First-principles data

- elemental rhodium (Rh) (Fm-3m), surface step with line direction [010] on the (100) plane, vicinal (701), 13.2 Å terraces, step height 1 ML, no reconstruction, Rh site with CN = 9 for r_cut = 3.20 Å: DFT-PBEsol outward displacement from the bulk site (normal to the vicinal surface) -0.01 Å, mean change in its bond lengths from the bulk -0.8 %, centre of its occupied d states (relative to the Fermi level) -2.61 eV
- moly disilicide (MoSi2), surface step with line direction [001] on the (110) plane, C11b structure, unreconstructed, one layer high, from the vicinal (310) surface with terraces 4.5 Å wide, mean over the Si atoms with 6 neighbours within 3.13 Å: DFT-PBEsol outward displacement from the bulk site (normal to the vicinal surface) -0.04 Å, mean change in its bond lengths from the bulk -0.7 %
- nickel monoaluminide (NiAl) (Pm-3m), surface step with line direction [1-10] on the (110) plane, unreconstructed single-layer step, vicinal (4 4 -1) surface, terrace width 11.4 Å, most stable edge termination in PBEsol at mid-range chemical potentials, lowest-coordinated atom 7-fold Al, excess of 0.5 Al atoms per period relative to bulk plus terraces, for the 11-fold coordinated Ni atom (cutoff 2.98 Å): DFT-PBEsol outward displacement from the bulk site (normal to the vicinal surface) -0.01 Å, mean change in its bond lengths from the bulk -0.4 %, centre of its occupied d states (relative to the Fermi level) -2.17 eV
- WSi2, step along [1-10] on the (110) surface, C11b structure, unreconstructed, one layer high, from the vicinal (2 2 -1) surface with terraces 15.6 Å wide, lowest-energy edge termination in PBEsol at midway chemical potentials, whose least coordinated atom is Si with 5 neighbours, with 1 more Si atom per period than the crystal and its terraces would have, for the Si atom with 9 neighbours within 3.13 Å: DFT-PBEsol outward displacement from the bulk site (normal to the vicinal surface) 0.20 Å, mean change in its bond lengths from the bulk 1.3 %